Computed values

At the optB86b-vdW level, tetragonal Al$_{2}$NiRh (space group P4/mmm) shows a formation energy of -0.85 eV per atom.

According to MACE-MPA-0 (machine-learned potential), Pb4HgSe2Te3 (space group R3m) has a formation energy of -0.38 eV per atom.

At the r²SCAN+rVV10 level, Li2MgSnSe4 (space group P2/m) (remark: doubtful: it includes the strain energy of another functional's geometry) shows a formation energy of -1.07 eV per atom.

According to rVV10, rhombohedral Al$_{4}$As$_{3}$GaSb$_{2}$ (space group R3m) (remark: doubtful: it includes the strain energy of another functional's geometry) has a formation energy of -0.30 eV per atom.

According to LDA, trigonal AgSSeY (space group P3m1) (superlattice with a 1 + 1 repeat) (remark: doubtful: it includes the strain energy of another functional's geometry) has a formation energy of -1.28 eV per atom.

According to LDA, La2InGaO6 (space group R-3) (remark: doubtful: it includes the strain energy of another functional's geometry) has a formation energy of -2.83 eV per atom.

At the LDA level, trigonal C$_{3}$HfMoV (space group P$\bar{3}$m1) (remark: doubtful: it includes the strain energy of another functional's geometry) shows a formation energy of -0.46 eV per atom.

According to r²SCAN+D4, trigonal Bi$_{2}$O$_{6}$Sr (space group P$\bar{3}$1m) has a formation energy of -1.54 eV per atom.

According to LAK, rhombohedral CaLa$_{2}$O$_{6}$Si (space group R$\bar{3}$) has a formation energy of -3.46 eV per atom.

According to r²SCAN+SOC, monoclinic In$_{3}$S$_{3}$Sb (space group Cm) (remark: doubtful: it includes the strain energy of another functional's geometry) has a formation energy of -0.54 eV per atom.

At the HSE level, cubic CaInLaSn (space group F$\bar{4}$3m) shows a formation energy of -0.61 eV per atom.

According to vdW-DF2, cubic Sb$_{4}$Sn$_{3}$Y (space group Pm$\bar{3}$m) has a formation energy of -0.17 eV per atom.

At the MACE-MPA-0 (machine-learned potential) level, SrCaLa2Rh (space group P4/mmm) shows a formation energy of -0.30 eV per atom.

According to optB88-vdW, tetragonal TaTi$_{2}$Zn (space group P4/mmm) (remark: doubtful: it includes the strain energy of another functional's geometry) has a formation energy of -0.08 eV per atom.

At the HSE level, hexagonal Ag$_{3}$Si (space group P6$_{3}$/mmc) shows a formation energy of 0.20 eV per atom.

According to TM, ZrMoSe3Te (space group P3m1) (remark: doubtful: it includes the strain energy of another functional's geometry) has a formation energy of -0.79 eV per atom.